Simulation summary

trigonal O9Ta2Zn4 [P-3c1, no. 165], (10-10)-plane biaxial strain: +3%, cell clamped out of plane / DFT (LDA) / mean in-plane stress, positive in tension 10.65 GPa
monoclinic AgBaNaSe4Sn [C2, no. 5], at a pressure of 2 GPa / DFT (r2SCAN) / mean electron mass 0.27 m_e
monoclinic AlB3Cr [Cm, no. 8], (001) biaxial strain, ε = -1% / MACE-MPA-0 (machine-learned potential) / volume 8.8 Å³/atom
monoclinic MnNPV [Cc, no. 9], (001) biaxial strain, ε = +1.6% / DFT (LDA) (remark: doubtful: the average over energy may be far from the value at the Fermi level itself, and can even change the other way) / density of states within about 0.4 eV of the Fermi level 0.779 states/eV per atom
Ge7Si9 [Pm] / DFT-PBEsol / mean electron mass 0.24 m_e
monoclinic Al6TiW [C2/m, no. 12] / DFT-PBE / density of states within about 0.2 eV of the Fermi level 0.243 states/eV per atom
TiSiO4 [Pmc21] / rigid-ion Morse (force field) / volume 19.0 Å³/atom
monoclinic ordered Mg0.5Zn0.5O [Cm, no. 8], (001) biaxial strain, ε = +1.5% / DFT-PBEsol / lattice constant a 11.89 Å / lattice constant b 3.319 Å / lattice constant c 5.556 Å / density 4.207 g/cm³ / mean distance to the nearest neighbour 1.977 Å / shortest distance from O to its first shell of neighbours 1.973 Å
RuIr2Co3 [P3m1] / DFT-PBE / net moment 0.81 μB/atom
monoclinic ordered ZnGa0.5Al1.5O4 [Cm, no. 8] / SevenNet-l3i5 (machine-learned potential) / bulk modulus 183 GPa
HfMoSe2Te2 [P2/m] / MACE-MPA-0 (machine-learned potential) / volume 25.9 Å³/atom
NaAsSeTe [P3m1] / PET-OMat-S (machine-learned potential) / volume 34.7 Å³/atom
rhombohedral Al2BiO6Sc [R3, no. 146], (0001) biaxial strain, ε = +3% / hybrid DFT (HSE06) / calculated band gap 4.07 eV
monoclinic AlLaO7Si2 [C2, no. 5] / vdW-DF-cx / calculated smallest direct gap 4.703 eV
WMoTe4, sheet, +0.8% biaxial strain in its plane / DFT (r2SCAN) (remark: doubtful: the k-points may have missed a band edge, or a crossing of bands) / calculated band gap 1.06 eV
GaBAs2 [R3m] / vdW-DF-C09 / energy of formation 0.02 eV/atom